Task: estimate the MACE-MPA-0 (machine-learned potential) result for CrB-type tantalum monoboride (strained +4.5% in shear between [100] and [010]).
Answer: softest optical mode frequency at q = 0 (negative if unstable) 162.9 cm⁻¹

Task: estimate the rVV10 result for PdSiS3 (space group C2/m).
Answer: softest optical mode frequency at q = 0 (negative if unstable) 52.41 cm⁻¹

Task: estimate the r²SCAN result for RbLiHgF6 (space group P312).
Answer: softest optical mode frequency at q = 0 (negative if unstable) -158.4 cm⁻¹

Q: What does DFT-LDA give for hexagonal diamond Si (space group P63/mmc) (+2% biaxial strain in the (11-20) plane, other dimensions held)?
A: The softest optical mode frequency at q = 0 (negative if unstable) is 103.8 cm⁻¹.

Q: What does PET-OMat-S (machine-learned potential) give for BaSrGaGe (space group Amm2)?
A: The softest optical mode frequency at q = 0 (negative if unstable) is 75.92 cm⁻¹.

Task: estimate the HSE result for MnSn (space group P6/mmm) (remark: doubtful).
Answer: softest optical mode frequency at q = 0 (negative if unstable) 59.98 cm⁻¹

Q: What does GGA-PBEsol give for orthorhombic magnesium silicon nitride (-2.4% [100] uniaxial strain)?
A: The softest optical mode frequency at q = 0 (negative if unstable) is 208.5 cm⁻¹, the mean electronic dielectric constant ε∞ is 4.423 and the n∞ (orientational average) is 2.103.

Q: What does GGA-PBEsol give for BeCu2SnSeS3 (space group P1)?
A: The softest optical mode frequency at q = 0 (negative if unstable) is 72.29 cm⁻¹.